First-principles data

According to DD-PBE0 on HSE06 geometries, the (B_Ga–Sc_Ga) defect complex in wurtzite gallium nitride (P63mc, No. 186) (charge +1, spin 1/2, about Cs symmetry, nucleus: Ga with 4 N at 1.92 to 1.94 Å, 1.94 Å from the atom with the most spin, mean of 2 alike) (remark: the isotropic part lacks core polarization) has a ⁶⁹Ga isotropic hyperfine coupling of -99.3 MHz and a ⁶⁹Ga anisotropic hyperfine parameter b (A∥ = a + 2b) of -1.18 MHz. According to r2SCAN on HSE06 geometries, the (Li_Ga–H_i) defect complex in monoclinic gallium oxide (charge 0, spin 1/2, on the Ga site with 4 O at a mean 1.84 Å, about C1 symmetry, nucleus: Ga with 6 O at 1.92 to 2.08 Å, 2.0 Å from the atom with the most spin) (remark: the isotropic part lacks core polarization; in a test radical the isotropic part was over 25% off the all-electron value) has a ⁶⁹Ga isotropic hyperfine coupling of -58.6 MHz and a ⁶⁹Ga anisotropic hyperfine parameter b (A∥ = a + 2b) of -0.51 MHz. According to DD-PBE0 on HSE06 geometries, the Ta_i defect in cubic gallium arsenide (charge +1, spin 1, about C3v symmetry, nucleus: Ga with 4 As at 2.38 to 2.55 Å and 1 Ta at 2.69 Å, 2.69 Å from the atom with the most spin, mean of 3 alike) (remark: the isotropic part lacks core polarization) has a ⁶⁹Ga isotropic hyperfine coupling of -14.0 MHz and a ⁶⁹Ga anisotropic hyperfine parameter b (A∥ = a + 2b) of 3.87 MHz. According to r2SCAN on HSE06 geometries, the Cu_Ga defect in cubic gallium phosphide (charge 0, spin 1, about C3v symmetry, nucleus: Ga with 4 P at 2.36 to 2.38 Å, 3.81 Å from the atom with the most spin, mean of 6 alike) (remark: sensitive to the k-mesh; the isotropic part lacks core polarization; in a test radical the isotropic part was over 25% off the all-electron value) has a ⁶⁹Ga isotropic hyperfine coupling of -8.10 MHz and a ⁶⁹Ga anisotropic hyperfine parameter b (A∥ = a + 2b) of 2.63 MHz. According to HSE06, vanadium incorporated on the gallium sublattice in IGZO (P2/m, No. 10) (Ga and Zn ordered in rows, charge 0, spin 1, about Cs symmetry, nucleus: Ga with 5 O at 1.87 to 2.17 Å, 3.32 Å from the atom with the most spin, mean of 2 alike) (remark: the isotropic part lacks core polarization) has a ⁶⁹Ga isotropic hyperfine coupling of 7.04 MHz and a ⁶⁹Ga anisotropic hyperfine parameter b (A∥ = a + 2b) of 0.61 MHz.